We ran DFT-r2SCAN on InNb2O6 (space group P42/mnm) and found that its mass per unit volume is 6.03 g/cm3, its ΔE vs. competing phases is 74 meV per atom, its cohesive energy of the solid is 6.13 eV per atom and its D(EF) is 0.05 per eV per atom.
We ran DFT-r2SCAN on La6Ni3Pd3P16S (space group P-43n) and found that its mass per unit volume is 5.60 g/cm3, its ΔE vs. competing phases is 16 meV per atom, its cohesive energy of the solid is 4.78 eV per atom and its D(EF) is 0.16 per eV per atom.
When LaOsGe3 (space group I4mm) is calculated with r2SCAN+rVV10, the mass per unit volume is 9.11 g/cm3, the ΔE vs. competing phases is -57 meV per atom, the cohesive energy of the solid is 5.57 eV per atom and the D(EF) is 0.38 per eV per atom.
When intermetallic Ta5Nb4Ni28 (space group C2/m) is calculated with DFT-r2SCAN, the mass per unit volume is 10.93 g/cm3, the ΔE vs. competing phases is 8 meV per atom, the cohesive energy of the solid is 5.59 eV per atom and the D(EF) is 0.43 per eV per atom.
When the barium zirconium nitride Ba4ZrN4 (space group P-1) is calculated with DFT-r2SCAN, the mass per unit volume is 5.69 g/cm3, the ΔE vs. competing phases is 20 meV per atom and the cohesive energy of the solid is 4.68 eV per atom.
When Zr5Sb3 (space group P63/mcm) is calculated with DFT-r2SCAN, the mass per unit volume is 7.55 g/cm3, the ΔE vs. competing phases is 21 meV per atom, the cohesive energy of the solid is 5.28 eV per atom and the D(EF) is 0.69 per eV per atom.
We ran DFT-r2SCAN on the iron germanide FeGe (space group Pnma) and found that its mass per unit volume is 7.73 g/cm3, its ΔE vs. competing phases is 111 meV per atom, its cohesive energy of the solid is 4.21 eV per atom and its D(EF) is 0.33 per eV per atom.
When CaSi2B2O8 (space group P-3) is calculated with DFT-r2SCAN, the mass per unit volume is 2.93 g/cm3, the ΔE vs. competing phases is 19 meV per atom and the cohesive energy of the solid is 6.55 eV per atom. Measurements on CaSi2B2O8 (danburite, Pnma) find a density of 2.995 g/cm³ (X-ray density from cell).
When the calcium neodymium telluride CaNd3Te4 (space group R-3m) is calculated with DFT-r2SCAN, the mass per unit volume is 6.34 g/cm3, the ΔE vs. competing phases is 8 meV per atom and the D(EF) is 0.51 per eV per atom.
When intermetallic Co9Al7 (space group Pm-3m) is calculated with DFT-r2SCAN, the mass per unit volume is 6.55 g/cm3, the ΔE vs. competing phases is 33 meV per atom, the cohesive energy of the solid is 4.67 eV per atom and the D(EF) is 0.36 per eV per atom.
We ran DFT-r2SCAN on the potassium bismuth titanium oxide KBiTi2O6 (space group R3) and found that its mass per unit volume is 5.90 g/cm3 and its cohesive energy of the solid is 5.60 eV per atom. Measurements on K0.5Bi0.5TiO3 (alloy, tetragonal, P4mm) find a density of 5.77 g/cm³ (ceramic, 298 K, X-ray density, powder XRD Rietveld).
We ran DFT-r2SCAN on the zinc bismuth antimonide Zn2BiSb3 (space group P2_1/c) and found that its mass per unit volume is 6.09 g/cm3, its ΔE vs. competing phases is 17 meV per atom and its cohesive energy of the solid is 2.20 eV per atom.
We ran r2SCAN+rVV10 on the tungsten molybdenum telluride WMoTe4 (space group P-6m2) and found that its mass per unit volume is 8.48 g/cm3, its ΔE vs. competing phases is 16 meV per atom and its cohesive energy of the solid is 4.23 eV per atom.
We ran DFT-r2SCAN on the zinc indium selenide ZnIn2Se3 (space group P3m1) and found that its mass per unit volume is 5.18 g/cm3 and its cohesive energy of the solid is 2.97 eV per atom.
We ran DFT-r2SCAN on the sodium rhenium oxide Na4ReO5 (space group P-1) and found that its mass per unit volume is 5.13 g/cm3, its ΔE vs. competing phases is 36 meV per atom and its cohesive energy of the solid is 4.46 eV per atom.
When the holmium cobalt boride HoCo2B2 (space group I4/mmm) is calculated with DFT-r2SCAN, the mass per unit volume is 8.79 g/cm3, the ΔE vs. competing phases is -41 meV per atom and the D(EF) is 0.29 per eV per atom.